Simulation summary

- rhombohedral InGa2BP4 (R3m): LAK (remark: doubtful: it includes the strain energy of another functional's geometry) formation energy -0.2 eV/atom
- orthorhombic Pb2Al2O5 (Immm): SOGGA formation energy -1.7 eV/atom
- monoclinic Ta3Si4Ge2 (C2): r²SCAN formation energy -0.3 eV/atom
- Pd2PtAuZn (Cmcm): PBEsol formation energy -0.3 eV/atom
- monoclinic Sc5S6 (C2/m): PBEsol formation energy -2.1 eV/atom
- SrMnSb2 (P4/nmm): PBEsol formation energy -0.5 eV/atom
- trigonal Sc5SbS4Te5 (P3m1): r2SCAN+D3(BJ) formation energy -1.5 eV/atom
- Sr2CaNAs (P4/mmm): PET-OMat-S (machine-learned potential) formation energy -1.0 eV/atom